Calculated properties

Within optB88-vdW, Sr3Al2Ge2 (space group Immm) (remark: doubtful: it includes the strain energy of another functional's geometry) is found to have an energy of formation of -0.68 eV per atom. trigonal magnesium boride Mg2B (space group P-3m1) was studied in r2SCAN, where its energy of formation equals -0.08 eV per atom. InGa4P4Sb (space group Imm2) was studied in r2SCAN, where its energy of formation equals -0.38 eV per atom. orthorhombic ClO2SbSr (space group Cmcm) was studied in PBEsol, where its energy of formation equals -2.20 eV per atom. tetragonal lithium scandium tetrafluoride (space group I41/a) was studied in LDA (remark: doubtful: it includes the strain energy of another functional's geometry), where its energy of formation equals -3.85 eV per atom. Na4Lu4SeS7 (space group R3m) was studied in PET-OMAD-S (machine-learned potential), where its energy of formation equals -1.69 eV per atom. Within mBEEF, TaNb3S8 (space group R-3m) (remark: doubtful: it includes the strain energy of another functional's geometry) is found to have an energy of formation of -1.02 eV per atom. trigonal strontium ruthenium oxide SrRu2O6 (space group P-31m) was studied in LDA (remark: doubtful: it includes the strain energy of another functional's geometry), where its energy of formation equals -1.87 eV per atom.